{"compound": "Zr₂Cu₂Ga", "space_group": "No. 127", "method": "r2SCAN meta-GGA", "remark": "metallic, and in good metals electrons carry most of the heat", "K/G": 2.63, "compressional wave velocity [km/s]": 5.13, "transverse elastic wave velocity vt [km/s]": 2.58, "vm [km/s]": 2.89, "Debye temperature θD [K]": 335, "glass limit of κ_lat [W/(m·K)]": 0.87}
{"compound": "Na₂TlCl₃", "space_group": "No. 26", "method": "r2SCAN+rVV10", "c-axis hole effective mass [m0]": 1.4, "mh* along a [m0]": 1.7, "hole mass along the b-axis [m0]": 2.5}
{"compound": "YAlSe₃", "space_group": "No. 6", "method": "r2SCAN+rVV10", "conduction-band effective mass [m0]": 0.50}
{"compound": "Ca2MgBi2", "space_group": "Ibam", "method": "r2SCAN+rVV10 shifted to the HSE06 gap", "refractive index na at 589 nm": 4.36, "refractive index along the b axis at 589 nm": 4.21, "nc(589 nm)": 4.37}
{"compound": "CaBiBS₄", "space_group": "No. 12", "method": "r2SCAN+rVV10 shifted to the HSE06 gap", "long-wavelength index of refraction": 2.53, "electronic contribution to the dielectric constant": 6.41, "optical constant n at 589 nm": 2.73, "optical anisotropy Δn in the long-wavelength limit": 0.379, "double refraction for 589 nm light": 0.530, "optical absorption edge at 1 μm⁻¹ (direct transitions only) [eV]": 3.04}
{"compound": "BaHoFe2O5", "space_group": "Pmma", "method": "r2SCAN+U", "bulk modulus B [GPa]": 143}
{"compound": "VRu2Pd", "space_group": "P4/mmm", "method": "r2SCAN meta-GGA", "partial DOS of V 3d states at EF per eV and V atom": 0.72, "partial DOS of Ru 4d states at EF per eV and Ru atom": 0.97, "partial DOS of Pd 4d states at EF per eV and Pd atom": 0.24}
{"compound": "La₃Pt₂CuIn₃", "space_group": "No. 189", "method": "r2SCAN meta-GGA", "bulk modulus B [GPa]": 84}